Simulation summary

the aqueous oxidation of the Si-Si bond of Si(SiH3)(OH)2-SiH3 (a cluster model of silicon) by H2O2 with F⁻ (3 further explicit waters, etchant at 1 mol/L, its parts already together, multistep oxidation) was studied in ωB97M-V/SMD//B3LYP-D4 (remark: this method missed its lab check), where its electronic energy of the reactant complex relative to the separated reactants equals -51.1 kJ/mol, its electronic energy of the first transition state relative to the separated reactants (Si-O forms and H transfer) equals -2.7 kJ/mol, its electronic energy of the intermediate relative to the separated reactants (adduct) equals -7.5 kJ/mol, its electronic energy of the second transition state relative to the separated reactants (Si-O forms, Si-Si breaks, O-O breaks and 2 H transfers) equals 12.5 kJ/mol and its electronic energy of the product complex relative to the separated reactants equals -603.9 kJ/mol.